1. Ti2V2Si3Ge (space group Pm), +1.2% uniaxial strain along [100]: r2SCAN meta-GGA density of states N(E) averaged over approximately EF ± 0.2 eV 0.633 states/eV per atom, ΔE vs. the undeformed cell 1.636 meV per atom, tension-positive uniaxial stress 3.150 GPa
2. B2 MgAg (space group #221): vdW-DF-C09 bulk elastic modulus 77 GPa [lab value: bulk modulus 68.6 GPa (beta', single crystal, 77 K, from single-crystal elastic constants)]
3. CuIn2GeO6 (space group P-6m2): r2SCAN meta-GGA maximum site-projected spin moment 0.741 Bohr magnetons
4. Y2GeSiO7 (space group Cm): r2SCAN+rVV10 (remark: doubtful) hole eff. mass (directional harmonic avg.) 2.669 m₀
5. KBa4Sb3O (space group I4/mcm), -1.5% biaxial strain in the (010) plane: SevenNet-l3i5 (machine-learned potential) ΔE vs. the undeformed cell 2.169 meV per atom, average in-plane stress (tensile positive) -0.621 GPa
6. Bi2STe2, sheet: DFT (PBE) average in-plane Young's modulus of the sheet 50.67 N/m
7. Ge2InSbTe5 (space group #156), [11-20] axis strained uniaxially by +0.5%: rev-vdW-DF2 average transverse strain -0.180 %
8. ordered Si0.5Ge0.5 (space group #156): GW (G₀W₀@PBE) calculated band gap 0.95 eV [lab value: Si0.5Ge0.5 (alloy, amorphous): optical gap 1.43 eV (film, hydrogenated a-Si,Ge:H, about 50 at.% Ge, magnetron sputtered, Tauc plot)]